Compound; Case; Functional; Remark; Result
monoclinic HfO₂; nearest-neighbor Nb_Hf–Y_Hf pair, charge -1, spin 1/2, about C1 symmetry, nucleus: O with 1 Hf at 2.01 Å, 1 Nb at 2.02 Å and 1 Y at 2.27 Å, 2.02 Å from the atom with the most spin; r2SCAN on HSE06 geometries; -; "electric quadrupole interaction constant eQV_zz/h of O-17 -1.79 MHz; Voronoi spin population of the atom 0.040 electrons"
reaction Pt(CH3)3(Cp)* → Pt(CH3)3* + (Cp)* on Si-terminated PtSi(011) (axes b < a < c) precovered with 5.7 Cl per nm²; surface cell area 1.58 nm²; optB88-vdW//rev-vdW-DF2; "the same calculation in rev-vdW-DF2 missed its lab check on clean surfaces' barriers; the surface itself rearranges; the layer rearranges into a higher form than its reference, and a lower one may exist; the clean surface's value is doubtful; DFT didn't follow the whole path; it binds differently on the clean surface"; TS energy shift, covered minus clean surface, gas-referenced 0.59 eV